DFT results

niobium dioxide, two-dimensional (2D) nanosheet, uniaxial strain of +1.6% parallel to the shortest primitive vector by PET-OMAD-S (machine-learned potential) -> E_strain 2.304 meV atom⁻¹, uniaxial stress (tension positive) 1.896 N/m